[Ca(C2H4O7P2)(H2O)5]²⁻ in aqueous solution, pentagonal bipyramidal, singlet, ligand bound by 2 phosphoryl O, protonated at alcohol O; ligand, in any protonation state: 1-hydroxyethane-1,1-diphosphonate; ωB97M-V/SMD//B3LYP-D4 with no outer waters; Wiberg bond order from Ca to the ligand's phosphoryl O 0.06; WBI_min(Ca–OH2) 0.04; highest WBI among the Ca–H2O bonds 0.07
SiH4 adsorbed on Si-terminated MnP-type RhSi(011) (axes b < a < c) precovered with 15.2 Si per nm², slab area 1.58 × 10⁻¹⁴ cm² per cell; rev-vdW-DF2 (remark: this method missed its lab check on clean surfaces); adsorption energy E_ads (negative = bound) -0.29 eV
single NH3 molecule on freestanding single-layer h-BN with a 13-atom pore of the three rings around one B, its 9 edge atoms each terminated by one H, at the top of the permeation barrier; r2SCAN+rVV10; vertical distance from the center of mass (COM) to the sheet's midplane 0.02 angstrom; in-plane c.m. offset from the middle of the defect 0.43 angstrom; acute angle between the line from the molecule's N to the mean of its H and the sheet's normal 89 degrees; net Bader charge on the molecule 0.02 e; d_min(N_mol–H_sheet) 2.41 angstrom; closest approach of the molecule's H atoms to the sheet's H atoms 2.26 angstrom
Zn at an W site in a-W2C, mean of the per-site values; r²SCAN (remark: not checked against measurements; a learned potential made the glass); E_sub (vs. bulk Zn and bulk W) 0.58 eV
the aqueous cleavage of the Si-Ge bond of Si(GeH3)(OH)2-GeH3 (a cluster model of SiGe) by HF2⁻, 2 further explicit waters, etchant at 1 mol/L, associative path; B3LYP-D4/C-PCM (remark: this method missed its lab check; ωB97M-V's barriers for Ge and SiGe are far above those from measured etch rates); rise in G at 25 °C evaluated between the same two points as the ωB97M-V barrier 53.4 kJ mol⁻¹
adsorbate-free Si(001)-(2 × 1), reaction AlCl3(g) → AlCl2* + Cl* (dissociative adsorption; the two halves go to the two atoms of one dimer) at whichever two nearby dimer atoms give the lowest path (bare Si and bare Si), simulation box cross-sectional area: 2.36 nm2; RPBE//r2SCAN+rVV10 (remark: r2SCAN+rVV10 missed its lab check on barriers; the saddle may be that of another motion); transition-state energy above the adsorbed reactants 0.01 eV; transition-state energy relative to the separated reactants -1.20 eV; reverse barrier 0.00 eV
monoclinic ZrO2 in P21/c, Se on O's site, on the O site with 3 Zr neighbours at a mean 2.09 Å, net spin 1 μB at charge +3 and 0 μB at charge +2; HISS (remark: it has rearranged away from the named sites; one charge is never the lowest (negative U); such values missed their lab check); vertical PL energy, conduction band electron captured by the defect at q = +3 3.19 eV; Franck-Condon photoionization energy for electron release from charge +2 5.38 eV
hydroxylated m-HfO2(-111) with terminal and bridging OH coverages of 2.3 and 2.3 nm⁻², surface O atom (bonded to H and Hf, and to Si of the adsorbate; accepting an H bond from O; level with the adsorbate-free surface's top heavy atom) beside intact adsorbed SiH3(NMe2), θ = 0.76 nm⁻²; r2SCAN+rVV10; oxygen–hydrogen bond length 0.96 angstrom; oxygen–hafnium bond length 2.26 angstrom; d(O–Si_ads) 1.82 angstrom; H-bond distance as acceptor, measured to the H on the donor O 1.75 angstrom
amorphous In-Ga-Zn oxide (In:Ga:Zn = 1:3:6), O atom (bonded to 1 Ga and 2 Zn; 3.35 Å from the defect) at an O vacancy holding one H (charge +1; as H on metal; the missing O was bonded to 4 Zn; nearest metals Zn at 2.0 Å, Zn at 2.0 Å, Zn at 2.9 Å, Zn at 2.9 Å and Zn at 3.3 Å); r²SCAN (remark: not checked against measurements; a learned potential made the glass; without the cell's charged background, about 0.2 eV higher per unit of positive charge; with the core hole its sign may differ); initial-state ΔBE(O 1s) vs. the O mean in the defect-free film 0.16 eV; initial-state chemical shift of the O 1s XPS binding energy from the same atom's defect-free value 0.10 eV
hydroxylated α-Al2O3(0001), with 15.3 bridging OH per nm², reaction O-H* + (O)2AlMe* → (O)3Al* + CH4 (later ligand exchange; following O-H* + AlMe3 → O-AlMe2* + CH4 and then O-H* + O-AlMe2* → (O)2AlMe* + CH4; the grafted Al is bonded to two O and one OH of the surface), 1.37 nm² cell; transition-state theory on HSE06-D3(BJ)//r2SCAN+rVV10 (remark: r2SCAN+rVV10 missed its lab check on barriers); log10 of the rate coefficient for crossing the barrier, in s⁻¹, at 100 °C -0.2; log10 of the rate coefficient for crossing the barrier, in s⁻¹, at 200 °C 2.6; log10 of the rate coefficient for crossing the barrier, in s⁻¹, at 300 °C 4.4; log10 of the rate coefficient for crossing the barrier, in s⁻¹, at 400 °C 5.7
reaction Ru(dmbd)* → Ru(CH3C(CH)C(CH2)CH3)* + H* on Ru/Si-terminated CsCl-type RuSi(110) precovered with 14.4 Si per nm², 0.97 nm² cell, dmbd: 2,3-dimethylbutadiene; optB88-vdW//rev-vdW-DF2 (remark: this method puts whole depositions too far uphill; the surface itself rearranges; an adsorbed state may be short-lived); reaction energy relative to isolated adsorbed species, without coadsorbate interactions 0.47 eV
zircon-type hafnium silicate, Pb_Hf center; HSE06 (remark: a charge may not be stable); PL band width W(300 K) for hole capture by the -1 state 0.73 eV
hexagonal lanthanum oxide, Hf_La center, spin magnetic moments of 1 and 0 μB in charge states 0 and -1, respectively, metastable in charge state 0; DD-r2SCAN (remark: one charge is never the lowest (negative U); such values missed their lab check); Franck-Condon photoionization energy for electron release from charge -1 1.49 eV
amorphous In-Zn oxide (In:Zn = 1:5), O atom (bonded to 1 In and 3 Zn; 2.96 Å from the defect) (the higher in coupling of 2 such) at an O vacancy (charge +2; the missing O was bonded to 2 In and 2 Zn; nearest metals Zn at 2.3 Å, Zn at 2.4 Å, In at 2.4 Å, In at 2.7 Å and Zn at 2.9 Å); r²SCAN (remark: such values missed their lab check; a learned potential made the glass; the sign means little, as η is near 1); ¹⁷O quadrupole coupling constant (C_Q) -1.27 MHz; quadrupolar asymmetry parameter η_Q 0.92
a-In–Ga–Zn–O with cation ratio In:Ga:Zn = 5:1:3, In atom (with a share of the trapped electrons; neighbours O at 2.14, 2.26, 2.28, 2.34 and 2.39 Å; nearest metal In at 2.86 Å; 2.01 Å from the defect) at an O vacancy holding one H (charge -1; as H on metal; the missing O was bonded to 3 In and 1 Zn; nearest metals In at 2.0 Å, In at 2.0 Å, Zn at 2.3 Å, In at 2.5 Å and In at 3.7 Å); r²SCAN (remark: not checked against measurements; a learned potential made the glass; it may ionize in a larger cell; metals trap two of the electrons, and in HSE06 such forms are almost never as stable as charge +1; without the cell's charged background, about 0.2 eV higher per unit of positive charge; with the core hole its sign may differ); initial-state ΔBE(In 1s) vs. the In mean in the defect-free film 0.16 eV; initial-state chemical shift of the In 1s XPS binding energy from the same atom's defect-free value 0.24 eV
a-In–Ga–Zn–O with cation ratio In:Ga:Zn = 2:1:3, O atom (bonded to 1 In, 2 Ga and 1 Zn; 3.56 Å from the defect) at an O vacancy (charge +2; the missing O was bonded to 1 In, 1 Ga and 2 Zn; nearest metals Zn at 2.1 Å, Zn at 2.3 Å, In at 2.4 Å, Ga at 2.4 Å and Zn at 3.3 Å); r²SCAN (remark: such values missed their lab check; a learned potential made the glass); ¹⁷O quadrupole coupling constant (C_Q) 2.25 MHz; quadrupolar asymmetry parameter η_Q 0.64
an extra F atom in amorphous Ir45Ta55, mean over cells, without zero-point energy; PBEsol on rescaled r2SCAN geometries (remark: not checked against measurements; the search's rougher settings may have chosen the wrong site or path; an unconverged hop may be higher; for H in metallic glasses such barriers are mostly above the measured ones; a learned potential made the glass); E_a,perm (per atom, vs. F2 gas) -0.31 eV
polar orthorhombic (Pca21) ZrO2 with Nd on 6.25% of the cation sites and compensating vacancies on 1.56% of the O sites, (001)-oriented film at 0% biaxial strain, single Zr30Nd2O63 special quasirandom structure, lowest unconstrained polarization-switching path found for 32 formula units; r²SCAN (remark: not checked against measurements); activation barrier for ferroelectric switching 22.1 meV per formula unit
amorphous oxide of In and Ga in the atomic ratio 1:5, Ga atom (neighbours O at 1.84, 1.90 and 1.90 Å; H at 1.53 Å; nearest metal Ga at 3.00 Å; 1.53 Å from the defect) at interstitial H (charge -1; as H on metal; nearest metals Ga at 1.5 Å, Ga at 2.7 Å, Ga at 2.9 Å, In at 3.2 Å and Ga at 3.3 Å); HSE06 on r2SCAN geometries (remark: such values missed their lab check; a learned potential made the glass; usually not the lowest form at this charge; includes a lasting rearrangement of the glass); ⁷¹Ga quadrupole coupling constant (C_Q) -29.0 MHz; quadrupolar asymmetry parameter η_Q 0.67
HCO adsorbed on Ir(211) precovered with 1.6 hfac per nm², 1.82 nm² cell, hfac: hexafluoroacetylacetonate; rev-vdW-DF2; smallest bond length between C of the adsorbate and Ir of the surface 1.95 angstrom; smallest bond length between O of the adsorbate and Ir of the surface 2.11 angstrom; C–H bond distance in the adsorbate 1.11 angstrom; C–O bond distance in the adsorbate 1.27 angstrom
hexagonal rhenium in No. 194, substitutional vanadium atom; PBEsol on r2SCAN geometries (remark: not checked against measurements); E_sol(V) vs. bulk V 0.35 eV
reaction Ti(N(CH3)2)2Cl2* + H* → Ti(N(CH3)2)Cl2* + HN(CH3)2* on Al-terminated γ-TiAl(110) precovered with 6.6 H per nm², slab area 1.37 × 10⁻¹⁴ cm² per cell; harmonic transition-state theory on rev-vdW-DF2 (remark: this method missed its lab check on clean surfaces' barriers; the layer rearranges into a lower form than its reference; the layer has a lower arrangement that the search missed; the barrier may be too low, as DFT didn't follow the whole path; DFT didn't follow the whole path; may be too fast, as any rise to the separated fragments isn't counted); log10 of the forward reaction rate per site in s⁻¹ at unit coverages and 200 °C -6.1; log10 of the forward reaction rate per site in s⁻¹ at unit coverages and 300 °C -2.7; log10 of the forward reaction rate per site in s⁻¹ at unit coverages and 400 °C -0.2
TiSi2O6 glass, one N2 molecule, most stable site in a single supercell, center 2.55 Å from the nearest unperturbed host atom, shortest guest–host distance d(N–Ti) = 2.40 Å, static; r2SCAN+rVV10 (remark: a learned potential made the glass); total Bader charge of the molecule -0.01 e; molecular bond length 1.111 angstrom; greatest distance moved by any atom of the glass 0.21 angstrom; distortion energy of the glass matrix 0.14 eV
wurtzite gallium nitride in No. 186, Li_Ga-Sc_Ga associate, overall spin moment 3 μB when the defect charge is +1, 2 μB when it is 0; HISS (remark: the same atoms are lower as another defect; the spin is unsure; this method missed its lab check); (+/0) CTL above the VBM 0.42 eV; (+/0) CTL below the CBM 3.64 eV